| Formula | Symmetry | System | Functional | Remark | Highest-frequency Γ mode without LO–TO splitting [1/cm] |
|---|---|---|---|---|---|
| half-Heusler MgPtSb | F-43m | +0.5% biaxial strain in the (110) plane | r2SCAN meta-GGA | without LO-TO splitting | 239 |
| Fe4Ir | I4/m | +1% uniaxial strain along [110] | DFT (PBEsol) | without LO-TO splitting | 298 |
| Al2ZrO5 | Cmcm, No. 63 | - | r2SCAN+D3(BJ) | without LO-TO splitting | 865 |
| ZrMn2O6 | P-31m, No. 162 | - | DFT (PBEsol) | not the ground state; without LO-TO splitting | 753 |
| Y3Co2Ga | P4/mmm, No. 123 | under biaxial strain of -2.25% in the (001) plane | DFT (PBEsol) | without LO-TO splitting | 200 |
| CuMnAs | P4/nmm, No. 129 | under biaxial strain of -3% in the (001) plane, other dimensions fixed | CHGNet 0.3.0 (machine-learned potential) | not the ground state; without LO-TO splitting | 239 |
| PtCl3I | C2/m, No. 12 | - | r2SCAN+D3(BJ) | without LO-TO splitting | 332 |
| Zr3Sc3Ru2Pd4 | I4/mmm, No. 139 | under biaxial strain of +1.6% in the (110) plane | DFT (PBEsol) | without LO-TO splitting | 254 |
| Sr2SiF8 | C2/m | - | r2SCAN+D4 | without LO-TO splitting | 814 |
| Ti2In | Cmcm | -2.25% biaxial strain in the (001) plane | PET-OMat-S (machine-learned potential) | without LO-TO splitting | 286 |
| MoNi5 | Cmmm, No. 65 | - | DFT (PBEsol) | without LO-TO splitting | 274 |
| Mg2NaAlTe4 | I-42m, No. 121 | lattice parameters set to Mg2AgAlTe4 values | r2SCAN meta-GGA | without LO-TO splitting | 331 |
| HfRh2Cu | P4/mmm, No. 123 | - | DFT (PBEsol) | without LO-TO splitting | 220 |
| Al4P2AsSb | P3m1, No. 156 | - | GFN1-xTB (tight binding) | without LO-TO splitting | 452 |
| ScZrRuAu | P4mm, No. 99 | - | DFT (PBEsol) | without LO-TO splitting | 271 |
| Zn2NH | R-3m, No. 166 | - | vdW-DF3-opt1 | without LO-TO splitting | 733 |
| Sc2AsSe | R-3m, No. 166 | - | DFT (PBEsol) | without LO-TO splitting | 263 |
| TiAgCu4 | F-43m, No. 216 | - | r2SCAN meta-GGA | without LO-TO splitting | 357 |
| Sr2ScTaO6 | R-3, No. 148 | - | SevenNet-0+D3(BJ) (machine-learned potential) | without LO-TO splitting | 814 |
| TiNiCuAl | F-43m, No. 216 | pressure: 8 GPa | optB88-vdW | without LO-TO splitting | 320 |
| LaNiO3 | Imma, No. 74 | +2.25% shear deformation between [010] and [001] | r2SCAN meta-GGA | without LO-TO splitting | 606 |
| A15 V3Pd | - | - | HSE06 hybrid DFT | doubtful: the k-mesh, or the interpolation on it, may be too coarse; without LO-TO splitting | 271 |
| Sc2YAl3N6 | P3m1, No. 156 | - | PET-MAD-S 1.6 (machine-learned potential) | without LO-TO splitting | 752 |
| HfSnPt2Se8 | P2/m, No. 10 | uniaxial [100] strain of +1.2% | r2SCAN+D3(BJ) | without LO-TO splitting | 239 |